Simulation summary

Formula	Space group	System	Functional	Remark	Electron affinity [eV]
HfZrPtSe6	Cm	sheet, 2 layers	HSE12+SOC	-	4.44
PbFCl-type ClOTb(1 0 0) slab	-	3.9 Å film	N12-SX	-	1.67
Fr2Pd3Te4(1 1 0) slab	Fmmm	11.9 Å film	DFT (PBEsol)	-	3.31
Cu2InLaO4(11-20) slab	P-3m1	5.4 Å film	HSE12s+SOC	-	3.05
ordered GaSe0.5S0.5	Cm	2D form, 1 layer	HSE06+D3	doubtful	3.33
BaNiO2	-	(100) film, about 14 Å thick, with Se for the outermost O	HSE06 hybrid DFT	doubtful	4.06
AlGaN4Sc2(0 1 0) slab	C2/m	7.7 Å film	EV93	-	2.26
Se3Y2(0 1 0) slab	C2/c	18.0 Å film	r2SCAN meta-GGA	-	3.66
KLiO(0 0 1) slab	Cmce	9.6 Å film	DFT (PBEsol)	-	2.04
CsS2Sc(11-20) slab	P63/mmc	7.7 Å film	HSE06 hybrid DFT	-	1.46
AgGaTe2(1 0 0) slab	P21/c	7.6 Å film	BEEF-vdW	-	3.66
CuZnGaSe3	Cm	(010) surface, 7.9 Å film	HSE06 hybrid DFT	-	3.56